DFT results

formula  space group  system  functional  remark  result
BaPd₂In₅(103)  Immm, orthorhombic  -  r²SCAN  on (103), S next to Ba and Pd, H to Pd  barrier to splitting adsorbed H2S in r2SCAN 0.31 eV; energy of H2S's fragments side by side in r2SCAN -0.77 eV; transition-state energy for splitting H2S in r2SCAN -0.183 eV
MoPd₃Pt₃(0001)  P6₃/m, hexagonal  -  r²SCAN  on (0001), S next to Mo, H to Pt  barrier to splitting adsorbed H2S in r2SCAN 0.08 eV
CrB-type nickel monoboride(111)  -  -  r²SCAN  on (111), S next to B and Ni, H to Ni  barrier to splitting adsorbed H2S in r2SCAN 0.46 eV; transition-state energy for splitting H2S in r2SCAN -0.021 eV
Sc₂Ni₃Ru(101̄0)  P6₃/mmc, hexagonal  -  r²SCAN  on (10−10), S next to Ni and Sc, H to Sc  barrier to splitting adsorbed H2S in r2SCAN 0.08 eV
RaPd₂P₄(211)  I4/mmm, tetragonal  -  r²SCAN  on (211), S next to Ra, H to P  barrier to splitting adsorbed H2S in r2SCAN 0.31 eV; energy of H2S's fragments side by side in r2SCAN -0.17 eV; transition-state energy for splitting H2S in r2SCAN -0.173 eV
Sc₆Ni₅Ru(100)  Cmmm, orthorhombic  -  r²SCAN  on (100), S next to Ru and Sc, H to Sc  barrier to splitting adsorbed H2S in r2SCAN 0.21 eV
Pd₅HgAs(001)  P4/mmm, tetragonal  -  r²SCAN  on the Pd side of (001), nearest to Pd  barrier to splitting adsorbed H2S in r2SCAN 0.15 eV; energy of H2S's fragments side by side in r2SCAN -1.38 eV; transition-state energy for splitting H2S in r2SCAN -0.531 eV
NiPt3Si4  P21/m  (012) surface  r²SCAN  on (012), nearest to Si  barrier to splitting adsorbed H2S in r2SCAN 0.02 eV; transition-state energy for splitting H2S in r2SCAN -0.467 eV